Simulation summary

We ran DFT-HSE06 on the Sr-vacancy pair (Sr_Hf–Vac_O) in hafnium zirconium oxide (HfZrO4) (No. 7) (polar orthorhombic phase, Hf and Zr in alternate (001) planes, charge -1, spin 1/2, on the O site with 2 Hf and 1 Zr at a mean 2.11 Å, about C1 symmetry, nucleus: Zr with 7 O at 2.04 to 2.27 Å, 3.53 Å from the atom with the most spin) (remark: the isotropic part lacks core polarization) and found that its b(⁹¹Zr) (axial hf coupling, A∥ = a + 2b) is -0.69 MHz.
When the reaction O-H* + AlMe3 → O-AlMe2* + CH4 (first ligand exchange) on SiO2(10-10) α-quartz surface bearing 7.6 vicinal silanols/nm² (surface cell area 1.31 nm²) is calculated with r2SCAN+rVV10 (remark: this method missed its lab check on barriers), the activation energy from the adsorbed state is 0.43 eV, the TS energy vs. separated reactants is -0.72 eV and the activation energy of the reverse reaction starting from the adsorbed products is 2.25 eV.
When the reaction MoH2Cp2* + H* → MoH2(Cp)* + CpH* on Si-terminated tetragonal MoSi2(112) precovered with 7.3 H per nm² (1.65 nm² cell) is calculated with harmonic transition-state theory on RPBE//rev-vdW-DF2 (remark: the surface itself rearranges; the path may rise further; only an estimate, as no saddle converged; may be too fast, as any rise to the separated fragments isn't counted), the log10 of the forward rate constant in s⁻¹ at 200 °C, per site at unit coverages is -6.7, the log10 of the forward rate constant in s⁻¹ at 300 °C, per site at unit coverages is -3.4 and the log10 of the forward rate constant in s⁻¹ at 400 °C, per site at unit coverages is -1.0.
When an added bromine atom in amorphous Ti37Al27C36 (in one cell, at the most stable site, with nearby atoms Al 2.54, Ti 2.54, Ti 2.72, Ti 2.75, Al 2.79, Ti 2.93, Ti 3.18 Å away) is calculated with DFT-r2SCAN (remark: a most stable site has a host atom moved to another place, and a lower one may have been missed; a learned potential made the glass), the Bader atomic charge q(Br) is -0.92 e, the approximate volume change per added Br atom is 15.6 Å^3 and the largest shift in a host atom's position (one aluminum atom) is 1.53 Å.
When an In atom (bonded to 5 O; 3.87 Å from the defect) at an O vacancy (charge +2; the missing O was bonded to 3 In; nearest metals In at 1.9 Å, In at 2.1 Å, In at 3.0 Å, In at 3.6 Å and In at 3.7 Å) in non-crystalline In-Zn oxide of metal composition In:Zn = 5:1 is calculated with DFT-r2SCAN (remark: such values missed their lab check, which had only other elements; a learned potential made the glass; includes a lasting rearrangement of the glass), the indium-115 quadrupolar coupling C_Q is -182 MHz and the quadrupole asymmetry parameter η is 0.15.
We ran ωB97X-D3(BJ) on the transition state of the gas-phase protolysis W(NH2)3Cl3 + NH3 → W(NH2)4Cl2 + HCl (singlet path, step 2 of 2) and found that its H-Cl bond distance (bond that forms during the reaction) is 1.29 Å and its Mayer bond order of the H–Cl bond formed in the reaction is 0.93.
When a shorted capacitor of wurtzite Al0.86Sc0.14N (0001) between MoSi2(110) electrodes (8 cation planes thick, ordered alloy with zigzag chains of the rarer cation, tetragonal MoSi2 strained to fit the film, abrupt single-domain model) is calculated with spin-polarized r2SCAN+rVV10 on geometries relaxed without spin (remark: the same calculation in HSE06 missed its lab check; the electrode is strained by up to 7.5%; an electrode reconstructed), the Φ_n (P pointing away from the interface) is 1.79 eV, the electron barrier Φ_e at the interface with positive bound polarization charge is 2.00 eV, the Schottky barrier for holes Φ_Bp (P away from the contact) is 2.20 eV and the hole barrier height for polarization directed toward the interface is 2.00 eV.
When Ru on a lattice site in C (No. 227) (charge +1, spin 1/2, about D2d symmetry, nucleus: C with 4 C at 1.53 to 1.55 Å, 3.92 Å from the atom with the most spin, mean of 4 alike) is calculated with PBEsol on HSE06 geometries (remark: another electronic state than HSE06's; not a gapped ground state in this method), the isotropic ¹³C hyperfine coupling constant is 1.91 MHz, the dipolar ¹³C hyperfine coupling constant T (A∥ = a_iso + 2T) is 0.43 MHz and the spin density integrated over the atom's Voronoi cell is 0.006 electrons.
When an O atom (in C6H15O3Ti; bonded to H and Ti, and to Hf of the surface) of the adsorbed product of the step O-Ti(OiPr)3* + H2O → O-Ti(OH)(OiPr)2* + iPrOH (earlier: Ti(OiPr)4 binds at O-H and loses OiPr as iPrOH) on hydroxylated m-HfO2(-111) with terminal and bridging OH coverages of 2.3 and 2.3 nm⁻² (coverage = 0.76/nm2) is calculated with HSE06 ΔSCF on r2SCAN+rVV10 geometries (remark: not checked against measurements; the product may have lower forms), the O 1s binding energy shift relative to O bonded to 2 H in gas-phase H2O is -2.63 eV.
When Cd_Zn substitutional defect at a 30° Shockley partial with Te core in zinc telluride (ZnTe) (No. 216) (Burgers vector 1/6⟨112⟩, line direction ⟨110⟩, glide plane (111), lowest-energy core found, one defect per 17.3 Å of line) is calculated with HSE06 on r2SCAN geometries (remark: the same calculation in r2SCAN missed its lab check in Si), the segregation energy to the dislocation with E_F at VBM + 0.5 eV, sign chosen so that positive means attraction is 0.56 eV and the segregation energy to the dislocation with E_F at VBM + 2.08 eV, sign chosen so that positive means attraction is 0.17 eV.
When a Cl atom (in BCl2; bonded to B, and to Al of the surface) of the adsorbed product of the step BCl3 → BCl2* + Cl* on pristine α-Al2O3(0001) (coverage = 0.73/nm2) is calculated with HSE06 ΔSCF on r2SCAN+rVV10 geometries (remark: its lab check passed, but had no case like this; the product may have lower forms), the BE(Cl 2p3/2) relative to E_vac of the surface prior to adsorption (single-line experimental calibration) is 207.01 eV.
When GeH4 adsorbed on Si(111), with one CH3 on each top Si atom (coverage 0.87 per nm², intact) is calculated with ωB97M-V//r2SCAN+rVV10 (remark: not checked against measurements), the adsorption energy (negative if bound) is -0.18 eV.